Lu6Y4Te15 (R-3c); HSE06; computed least direct gap 2.01 eV; computed band gap with spin-orbit coupling 1.46 eV
(01-1) triclinic ReTa2IrBi12O28 surface (#1); r2SCAN; surface energy 0.61 J/m²
tetragonal Zr4N5 (#87); r2SCAN; density 6.15 g/cm³; energy above competing phases 56 meV/atom; cohesive energy 6.97 eV/atom; states at Fermi level 0.19 per eV per atom
tetragonal Hg2Pt5Ti (#139); r2SCAN; density 17.97 g/cm³; energy above competing phases 83 meV/atom; cohesive energy 4.70 eV/atom; states at Fermi level 0.68 per eV per atom
monoclinic SrGe7N10 (#7); PBEsol; energy of formation -0.24 eV per atom
(110) tetragonal AuZr surface (#99); r2SCAN; surface energy 1.46 J/m²
monoclinic Zn3K2O4 (#15); HSE06; computed band gap 3.12 eV
tetragonal Sc2GeS (#129); r2SCAN; shear modulus 46 GPa; Young's modulus 116 GPa